When IrNi2Ta in P4/mmm, #123 (on the lattice of TaCoNi2) is calculated with HSE12s, the magnetization M is 0.01 Bohr magnetons per atom.
We ran HSE on C2F6Fe6Si in P-31m, #162 and found that its magnetization M is 1.33 Bohr magnetons per atom.
When wolframite-type nickel molybdate in P2/c, #13 (spins up-up-down) is calculated with r²SCAN, the magnetization M is 0.11 Bohr magnetons per atom.
When FeRh5 in P4/mmm, #123 (at 10 GPa) is calculated with GGA-PBEsol (remark: not the ground state), the magnetization M is 0.36 Bohr magnetons per atom.